First-principles data

We ran DFT (r2SCAN) on Sr2ScGaO5 (Ima2, no. 46) and found that its calculated bandgap is 3.44 eV.
When LaBi3Te6 (P2_1/m, no. 11) is calculated with hybrid DFT (HSE06), the calculated bandgap is 1.13 eV.
When SrScSi4N7 (P63mc) is calculated with DFT (r2SCAN), the calculated bandgap is 3.56 eV.
When Zn2Si2AsP3 (C2, no. 5) is calculated with hybrid DFT (HSE06), the calculated bandgap is 1.88 eV.
When hexagonal perovskite Ba3MgSb2O9 is calculated with hybrid DFT (HSE06), the calculated bandgap is 4.82 eV.
We ran r2SCAN0 on CuRhTe4 (P2/m, no. 10) and found that its calculated bandgap is 0.00 eV.
We ran hybrid DFT (HSE06) on Mg2ZnO3 (Imm2, no. 44) and found that its calculated bandgap is 4.12 eV.
We ran hybrid DFT (HSE06) on AgAlSnTe4 (I-4, no. 82) and found that its calculated bandgap is 1.21 eV.
We ran hybrid DFT (HSE06) on LiPN2 (I-42d) and found that its calculated bandgap is 5.14 eV.
We ran DFT (r2SCAN) on Ru4ZnSi3 (P4/mmm, no. 123) and found that its calculated bandgap is 0.00 eV.
We ran DFT (r2SCAN) on Mn6FeZnN2 (P4/mmm, no. 123) and found that its calculated bandgap is 0.00 eV.
We ran hybrid DFT (HSE06) on rock-salt BaPo and found that its calculated bandgap is 2.11 eV.